Q: What does r2SCAN on HSE06 geometries give for a Ni-on-Ti substitution (NiTi) in rutile O2Ti (P42/mnm, no. 136) (defect charge +2, total spin 1, approximate point group Cs) (remark: a lower, rearranged state exists; the ground state is unsure)?
A: The total net spin on nickel atoms is 0.03 electrons, the total net spin on oxygen atoms is 2.08 electrons and the total net spin on titanium atoms is -0.12 electrons.

Q: What does DD-PBE0 on HSE06 geometries give for a Ni-on-Y substitution (NiY) in cubic O3Y2 (charge 0, spin 1/2, on the Y site with 6 O at a mean 2.28 Å, about Ci symmetry)?
A: The total net spin on nickel atoms is 1.14 electrons, the total net spin on oxygen atoms is -0.15 electrons and the total net spin on yttrium atoms is 0.01 electrons.